DFT results

barium lanthanum copper sulfide (BaLaCuS3) (space group Pnma, no. 62) by DFT-HSE06 -> calculated least direct gap 2.19 eV, calculated band gap with spin-orbit coupling 2.18 eV
cesium potassium aluminum antimonide (Cs2KAlSb2) (space group Ibam, no. 72) by r2SCAN+rVV10 -> calculated least direct gap 1.44 eV, calculated band gap with spin-orbit coupling 1.35 eV
sodium neodymium thulium telluride (Na3NdTm2Te6) (space group C2/m, no. 12) by DFT-HSE06 (remark: 4f levels left out) -> calculated least direct gap 2.43 eV, calculated band gap with spin-orbit coupling 1.48 eV, calculated least direct gap with spin-orbit coupling 2.30 eV
lead bismuth sulfide (Pb2Bi2S5) (space group P-3m1, no. 164) by DFT-HSE06 -> calculated least direct gap 1.27 eV, calculated band gap with spin-orbit coupling 0.69 eV, calculated least direct gap with spin-orbit coupling 0.69 eV
BiCu2RuO6 (space group C2/c) by DFT-HSE06 -> calculated least direct gap 2.18 eV
SbF4 (space group P21/c) by DFT-HSE06 -> calculated least direct gap 4.97 eV, calculated band gap with spin-orbit coupling 4.88 eV, calculated least direct gap with spin-orbit coupling 4.97 eV
cesium potassium gold antimonide (Cs3K2AuSb2) (space group R-3m, no. 166) by r2SCAN+rVV10 -> calculated least direct gap 1.67 eV, calculated band gap with spin-orbit coupling 1.38 eV
Ba2GaAsO (space group P21/m, no. 11) by r2SCAN+rVV10 -> calculated least direct gap 0.32 eV
Tb3CuSnS7 (space group P63) by DFT-HSE06 (remark: 4f levels left out) -> calculated least direct gap 2.56 eV, calculated band gap with spin-orbit coupling 2.54 eV, calculated least direct gap with spin-orbit coupling 2.54 eV
C6H9F6NdO9 (space group P-1, no. 2) by DFT-HSE06 (remark: 4f levels left out) -> calculated least direct gap 6.46 eV
tin iridium sulfide (SnIr2S5) (space group P2/m, no. 10) by DFT-HSE06 -> calculated least direct gap 1.86 eV, calculated band gap with spin-orbit coupling 1.77 eV, calculated least direct gap with spin-orbit coupling 1.88 eV
ordered K1.5Na0.5OsO4 (space group P-3m1, no. 164) by DFT-HSE06 -> calculated least direct gap 2.50 eV
C32H34N2O2S2 (space group P-1, no. 2) by DFT-HSE06 -> calculated least direct gap 1.51 eV, calculated band gap with spin-orbit coupling 1.11 eV
silver gold fluoride (AgAu2F8) (space group C2, no. 5) by DFT-HSE06 -> calculated least direct gap 1.44 eV
thallium chromium molybdenum oxide (TlCrMo2O8) (space group P-3m1, no. 164) by DFT-HSE06 -> calculated least direct gap 4.19 eV, calculated band gap with spin-orbit coupling 4.15 eV
K2NaVBr6 (space group Fm-3m) by DFT-HSE06 -> calculated least direct gap 2.61 eV